First-principles data

formula & space group & functional & formation enthalpy [eV atom⁻¹] & experimental value \\
\hline
perrierite-type Sr$_{4}$Ti$_{5}$Si$_{4}$O$_{22}$ & No. 12 & r2SCAN & -3.31 & - \\
CuGaTeS & No. 9 & r2SCAN+rVV10 & -0.48 & - \\
Zr$_{2}$Se$_{3}$ & No. 12 & r2SCAN+rVV10 & -1.59 & - \\
C$_{5}$N$_{4}$ & No. 161 & r2SCAN & 0.75 & - \\
In$_{3}$GeO$_{6}$ & No. 36 & r2SCAN & -1.67 & - \\
Hg$_{2}$ZnSe$_{3}$ & No. 44 & r2SCAN+rVV10 & -0.42 & - \\
shirokshinite (KNaMg$_{2}$Si$_{4}$O$_{10}$F$_{2}$) & - & r2SCAN & -3.08 & - \\
CsTbS$_{2}$ & No. 194 & r2SCAN & -2.15 & - \\
Na$_{9}$ScMo$_{6}$O$_{24}$ & No. 148 & r2SCAN & -2.31 & - \\
GdCuS$_{2}$ & No. 14 & r2SCAN & -1.59 & - \\
Cd2ZnTe3 & Imm2 & HSE06 & -0.59 & - \\
La$_{2}$InGe$_{2}$ & No. 127 & r2SCAN+rVV10 & -0.89 & - \\
HfZr4N5 & I4/m & PBEsol & -1.93 & - \\
LiI & P63mc & r2SCAN+rVV10 & -1.36 & LiI (cubic, Fm-3m): formation enthalpy -270.3 kJ/mol (298 K) \\
SrZr(BO$_{3}$)$_{2}$ & No. 148 & HSE06 & -3.06 & - \\
Ca3NF3 & Pm-3m & r2SCAN+rVV10 & -3.12 & - \\
Ti$_{2}$Al$_{4}$C$_{5}$ & No. 166 & r2SCAN & -0.43 & - \\
Hf$_{4}$ZnN$_{2}$ & No. 63 & r2SCAN & -1.24 & - \\
SnV$_{2}$O$_{6}$ & No. 12 & r2SCAN+U & -2.25 & - \\
BaCaDy$_{4}$O$_{8}$ & No. 26 & PBE0 & -3.44 & - \\
Ba$_{2}$Ag$_{2}$ThSe$_{5}$ & No. 12 & r2SCAN+rVV10 & -1.65 & - \\
Pb$_{2}$In$_{3}$Cl$_{7}$ & No. 36 & r2SCAN & -1.15 & - \\
TbNb$_{6}$Sn$_{6}$ & No. 191 & r2SCAN & -0.36 & - \\
TbMn$_{4}$Al$_{8}$ & No. 139 & r2SCAN & -0.37 & - \\